First-principles data

Within r²SCAN, Pd diffusion by exchange with a vacancy in hafnium (Hf) (space group No. 194) (replacing hafnium, with a hafnium-site vacancy as its partner) (remark: not checked against measurements) is found to have an E_m in the (001) plane of 0.77 eV, an upper bound on the migration barrier for three-dimensional diffusion of 0.87 eV, a highest saddle-point energy for solute jumps, relative to the most stable solute–vacancy pair of 0.77 eV and a binding energy of the solute–vacancy pair (positive values mean binding) of 0.09 eV.

Within HSE, Ru hopping between interstitial positions in diamond (carbon) (path: the lowest for long-range travel, charge 0) (remark: a change of spin could lower the barrier) is found to have a migration energy of 4.34 eV.

Cr migration by the interstitial mechanism in TiN (space group Fm-3m) was studied in optB86b-vdW on r²SCAN geometries (remark: not checked against measurements), where its 3D migration barrier equals 0.56 eV and its highest saddle-point energy along the Cr diffusion path relative to bulk Cr equals 7.95 eV.

diffusion of the interstitial F along the Σ5 (210)[001] symmetric tilt grain boundary in L12 Al3Sc was studied in RPBE (remark: not checked against measurements; some host atoms leave their sites in the lowest form), where its [001] migration barrier equals 0.45 eV, its [1-20] migration barrier equals 0.71 eV, its excess migration barrier over bulk for the easiest direction equals -0.05 eV and its migration barrier in the easiest direction minus the bulk's, plus the segregation energy equals -1.10 eV.

Within r²SCAN, Y diffusion by exchange with a vacancy in rhodium aluminide (RhAl) (space group No. 221) (replacing aluminum, with an aluminum-site vacancy as its partner) (remark: not checked against measurements; an upper bound; activation energies built on it missed their lab check) is found to have a 3D migration barrier of 2.03 eV and a highest saddle-point energy for solute jumps, relative to the most stable solute–vacancy pair of 1.48 eV.

Within RPBE on r²SCAN geometries, Ta migration by the vacancy mechanism in Os (space group P63/mmc) (on Os's site, paired with a vacancy of Os) (remark: not checked against measurements) is found to have an E_m in the (001) plane of 2.99 eV, an upper bound on the migration barrier for three-dimensional diffusion of 3.12 eV, a highest saddle-point energy for solute jumps, relative to the most stable solute–vacancy pair of 2.09 eV and a binding energy of the solute–vacancy pair (positive values mean binding) of 0.15 eV.

Mg migration by the vacancy mechanism in Pd2Si (space group P-62m) (on Pd's site, paired with a vacancy of Pd) was studied in PBEsol on r²SCAN geometries (remark: not checked against measurements; the whole cell distorts, so it may depend on the cell's size; activation energies built on it missed their lab check), where its E_m in the (001) plane equals 1.54 eV, its upper bound on the migration barrier for three-dimensional diffusion equals 1.74 eV and its highest saddle-point energy for solute jumps, relative to the most stable solute–vacancy pair equals 0.68 eV.

Within HSE, Pd hopping between interstitial positions in rock-salt magnesium oxide (path: the lowest for long-range travel, charge 0) (remark: not checked against measurements) is found to have a migration energy of 0.33 eV, a migration volume (positive if pressure raises the barrier) of 0.5 Å³, a strain derivative of the migration barrier for biaxial strain in the (001) plane (tensile positive), minimum over orientations of -36 meV/%, a biaxial strain sensitivity of the activation energy for migration, (001) plane, tension positive, signed maximum over orientations of 50 meV/%, a min. dE_m/dε over orientations (uniaxial stress ∥ [110], tensile ε > 0) of -25 meV/% and a highest change in migration barrier per unit tensile strain over all orientations, uniaxial stress along [110] of 42 meV/%.

Within PBEsol on r²SCAN geometries, Be hopping between interstitial positions in titanium disilicide (TiSi2) (space group No. 70) (axes labelled in order of increasing length, a to c) (remark: not checked against measurements) is found to have a migration barrier E_m (∥ [110]) of 1.46 eV, a 3D migration barrier of 1.62 eV and a highest saddle-point energy along the Be diffusion path relative to bulk Be of 2.45 eV.

Re diffusion by exchange with a vacancy in Al3Ru2 (space group No. 139) (replacing aluminum, with an aluminum-site vacancy as its partner) was studied in RPBE on r²SCAN geometries (remark: not checked against measurements; activation energies built on it missed their lab check), where its E_m in the (001) plane equals 1.07 eV, its upper bound on the migration barrier for three-dimensional diffusion equals 3.60 eV and its highest saddle-point energy for solute jumps, relative to the most stable solute–vacancy pair equals 1.07 eV.

diffusion of the pair of substitutional B and a vacancy on Si sites along the Σ5 (310)[001] symmetric tilt grain boundary in fluorite NiSi2 was studied in r²SCAN (remark: not checked against measurements; a lower path may exist), where its [001] migration barrier equals 1.87 eV.

diffusion of the pair of substitutional Sb and a vacancy on Si sites along the (211) twin boundary in C11b MoSi2 was studied in r²SCAN (remark: not checked against measurements), where its [1-20] migration barrier equals 2.01 eV, its [21-5] migration barrier equals 2.01 eV and its excess migration barrier over bulk for the easiest direction equals 1.04 eV.

Rh diffusion by exchange with a vacancy in vanadium aluminum carbide (V2AlC) (space group No. 194) (replacing aluminum, with an aluminum-site vacancy as its partner) was studied in r²SCAN (remark: not checked against measurements; activation energies built on it missed their lab check), where its E_m in the (001) plane equals 1.01 eV and its highest saddle-point energy for solute jumps, relative to the most stable solute–vacancy pair equals 1.01 eV.

Ni diffusion by exchange with a vacancy in ruthenium monosilicide (RuSi) (space group No. 221) (replacing ruthenium, with a ruthenium-site vacancy as its partner) was studied in PBEsol on r²SCAN geometries (remark: not checked against measurements; an upper bound; activation energies built on it missed their lab check), where its 3D migration barrier equals 3.64 eV and its highest saddle-point energy for solute jumps, relative to the most stable solute–vacancy pair equals 2.22 eV.

Within r²SCAN, vanadium diffusion by exchange with a vacancy in niobium diboride (NbB2) (space group No. 191) (replacing niobium, with a niobium-site vacancy as its partner) (remark: not checked against measurements; the ideal crystal is unstable in this method; activation energies built on it missed their lab check) is found to have an E_m in the (001) plane of 5.57 eV, an upper bound on the migration barrier for three-dimensional diffusion of 8.28 eV and a highest saddle-point energy for solute jumps, relative to the most stable solute–vacancy pair of 4.03 eV.

Na migration by the interstitial mechanism in V2N (space group P-31m) was studied in PBEsol on r²SCAN geometries (remark: not checked against measurements), where its E_m in the (001) plane equals 0.79 eV, its 3D migration barrier equals 1.68 eV and its highest saddle-point energy along the Na diffusion path relative to bulk Na equals 8.20 eV.

La hopping between interstitial positions in C-type scandium oxide (path: the lowest for long-range travel, charge +3) was studied in GGA-PBEsol (remark: not checked against measurements), where its migration energy equals 2.50 eV.

Ga diffusion by exchange with a vacancy in ruthenium aluminide (RuAl) (space group No. 221) (replacing ruthenium, with a ruthenium-site vacancy as its partner) was studied in PBEsol on r²SCAN geometries (remark: not checked against measurements; an upper bound; activation energies built on it missed their lab check), where its 3D migration barrier equals 2.54 eV and its highest saddle-point energy for solute jumps, relative to the most stable solute–vacancy pair equals 2.22 eV.

diffusion of the interstitial O along the coincidence interface of RuAl(110) with Ti(0001) (domain matching at 10:18 surface unit cells, 5.3° twist, Ti carrying strains of -2.2% and -4.2%) was studied in RPBE (remark: the same calculation in r2SCAN missed its lab check; an idealized interface; the defect probably lies lower away from the interface), where its [001] migration barrier equals 1.15 eV, its [1-10] migration barrier equals 1.15 eV, its excess migration barrier over bulk for the easiest direction equals -0.11 eV and its migration barrier in the easiest direction minus the bulk's, plus the segregation energy equals -2.97 eV.

Within optB86b-vdW on r²SCAN geometries, Sc diffusion by exchange with a vacancy in iridium (Ir) (space group No. 225) (replacing iridium, with an iridium-site vacancy as its partner) (remark: not checked against measurements) is found to have a 3D migration barrier of 2.44 eV, a highest saddle-point energy for solute jumps, relative to the most stable solute–vacancy pair of 1.13 eV and a binding energy of the solute–vacancy pair (positive values mean binding) of -0.04 eV.

Within optB86b-vdW on r²SCAN geometries, Sn migration by the interstitial mechanism in ZrC (space group Fm-3m) (remark: not checked against measurements) is found to have a 3D migration barrier of 3.76 eV, a highest saddle-point energy along the Sn diffusion path relative to bulk Sn of 12.19 eV, a relative energy of the true interstitial configuration, referenced to the most stable configuration with the atom on a host site of 2.31 eV and an E_m for the direct interstitial mechanism, solute never residing on a host site of 1.45 eV.

Within r²SCAN, Ge hopping between interstitial positions in N5Ta4 (space group No. 87) (remark: not checked against measurements; a lower path may be missing) is found to have a migration barrier E_m (∥ [001]) of 3.61 eV, an upper bound on the migration barrier for three-dimensional diffusion of 4.35 eV and a highest saddle-point energy along the Ge diffusion path relative to bulk Ge of 8.64 eV.

Os migration by the vacancy mechanism in IrSi (space group Pnma) (on Ir's site, paired with a vacancy of Ir, axes b < a < c) was studied in RPBE on r²SCAN geometries (remark: not checked against measurements; an upper bound; activation energies built on it missed their lab check), where its migration barrier E_m (∥ [010]) equals 2.76 eV, its upper bound on the migration barrier for three-dimensional diffusion equals 2.86 eV and its highest saddle-point energy for solute jumps, relative to the most stable solute–vacancy pair equals 2.76 eV.

Within RPBE on r²SCAN geometries, Sb diffusion by exchange with a vacancy in CNTi2 (space group No. 141) (alloy with ordered site occupancy, diffusing atom at a Ti lattice site, forming a pair with a missing Ti atom) (remark: not checked against measurements; activation energies built on it missed their lab check) is found to have a 3D migration barrier of 4.13 eV and a highest saddle-point energy for solute jumps, relative to the most stable solute–vacancy pair of 2.50 eV.

In diffusion by exchange with a vacancy in purple plague (AuAl2) (space group No. 225) (replacing aluminum, with an aluminum-site vacancy as its partner) was studied in optB86b-vdW on r²SCAN geometries (remark: not checked against measurements; activation energies built on it missed their lab check), where its 3D migration barrier equals 0.90 eV and its highest saddle-point energy for solute jumps, relative to the most stable solute–vacancy pair equals 0.64 eV.

Within PBEsol on r²SCAN geometries, Fe hopping between interstitial positions in tungsten carbide (WC) (space group No. 187) (remark: not checked against measurements) is found to have an E_m in the (001) plane of 2.70 eV, an upper bound on the migration barrier for three-dimensional diffusion of 4.91 eV and a highest saddle-point energy along the Fe diffusion path relative to bulk Fe of 8.64 eV.

Ca diffusion by exchange with a vacancy in gold (Au) (space group No. 225) (replacing gold, with a gold-site vacancy as its partner) was studied in PBEsol on r²SCAN geometries (remark: not checked against measurements), where its 3D migration barrier equals 0.58 eV, its highest saddle-point energy for solute jumps, relative to the most stable solute–vacancy pair equals 0.35 eV and its binding energy of the solute–vacancy pair (positive values mean binding) equals 0.09 eV.

diffusion of the interstitial H along the Σ19 (331)[1-10] symmetric tilt grain boundary in diamond-cubic Si (charge state of the defect: -1) was studied in r²SCAN (remark: not checked against measurements; no finite-size charge correction), where its [1-10] migration barrier equals 0.24 eV.

a surface Si vacancy on C11b WSi2(103) with Si/W termination (ideal bulk termination) was studied in RPBE (remark: the same calculation in r2SCAN missed its lab check on pure metals' adatoms; this ideal face wouldn't be stable in equilibrium), where its energy barrier to migration parallel to [010] equals 0.74 eV and its energy barrier to migration at right angles to [010] equals 1.45 eV.

Within optB86b-vdW on r²SCAN geometries, Sc diffusion by exchange with a vacancy in tungsten (W) (space group No. 229) (replacing tungsten, with a tungsten-site vacancy as its partner) (remark: not checked against measurements) is found to have a 3D migration barrier of 1.73 eV, a highest saddle-point energy for solute jumps, relative to the most stable solute–vacancy pair of 0.87 eV and a binding energy of the solute–vacancy pair (positive values mean binding) of 0.02 eV.

Re migration by the vacancy mechanism in IrAl (space group Pm-3m) (on Al's site, paired with a vacancy of Al) was studied in RPBE on r²SCAN geometries (remark: not checked against measurements; an upper bound; activation energies built on it missed their lab check), where its 3D migration barrier equals 2.55 eV and its highest saddle-point energy for solute jumps, relative to the most stable solute–vacancy pair equals 1.85 eV.

Mn hopping between interstitial positions in N6Ta5 (space group No. 193) was studied in r²SCAN (remark: not checked against measurements; the ideal crystal is unstable in this method; a lower path may be missing; may be a little too low, as the path may rely on the cell's periodic images), where its E_m in the (001) plane equals 3.76 eV, its upper bound on the migration barrier for three-dimensional diffusion equals 7.37 eV and its highest saddle-point energy along the Mn diffusion path relative to bulk Mn equals 5.24 eV.